Task: estimate the r²SCANh result for Ag6Mn5AuF36 (P-1, triclinic).
Answer: E_form -1.98 eV per atom

Q: What does r2SCAN meta-GGA give for Al4C2SeS (I-4, tetragonal)?
A: The E_form is -0.64 eV per atom.